Task: estimate the transition-state theory on rev-vdW-DF2//r2SCAN+rVV10 (no better than guessing on published processes) result for the initial uptake of MoCl5 after the inhibitor 1-hexene (100 Pa; a layer with a one-molecule gap in each cell wherever it stays) on bare W(110) versus amorphous Si3N4 with 4.3 NH2 and 4.3 NH per nm² (precursor at 10 Pa) (remark: this method missed its lab check on sticking probabilities; first steps on ideal surfaces, not a film's selectivity; one patch of a glass that a learned potential made; the slab has a lower form; this approach missed its lab check on selectivity; uptake on Si3N4 may be too high; uptake on W(110) is rough).
Answer: log10 of the ratio of the uptake rate on W(110) to that on Si₃N₄ at 250 °C 0.0 and log10 of the ratio of the uptake rate on W(110) to that on Si₃N₄ at 400 °C -0.2